1. Ca2Pt2In (C2/c, No. 15): DFT (r2SCAN) theoretical band gap 0.0 eV
2. MnCm6Si2S14 (P3): DFT (r2SCAN) electrons per atom (filled shells, Mn 3d) 5.3, band centre from the valence band top (filled shells, Mn 3d) -2.59 eV, electrons per atom (filled shells, Cm 6d) 1.8, electrons per atom (filled shells, Cm 5f) 7.1, band centre from the valence band top (filled shells, Cm 5f) -2.99 eV, electrons per atom (filled shells, Si 3p) 2.1
3. Ca3Ga2Ge4O14 (C2): DFT (r2SCAN) gap slope with pressure 54.3 meV/GPa, theoretical gap slope with log volume -6.34 eV, theoretical least direct gap slope with log volume -5.72 eV, hydrostatic bulk modulus 117 GPa
4. Sr8ZnAl2 (C2/m, No. 12): DFT (r2SCAN) elastic constant (C11) 27.7 GPa, elastic constant (C12) 13.3 GPa, elastic constant (C13) 9.5 GPa, elastic constant (C22) 37.9 GPa, elastic constant (C23) 14.5 GPa, elastic constant (C33) 30.5 GPa